| Crystal | Symmetry | Case | Theory | HSE06+SOC band gap of the bands used (negative for band overlap) [eV] |
|---|---|---|---|---|
| YTeCl | Pmmn, orthorhombic | temperature: 600, bands: hse06, doping: 20 | r2SCAN's bands fitted to HSE06's (with spin-orbit coupling) | 1.78 |